DFT results

r2SCAN+rVV10 gives Cs2SeBr4Cl2 (I4/mmm) a specific heat capacity at constant volume cV (T = 298 K) of 0.297 J g⁻¹ K⁻¹.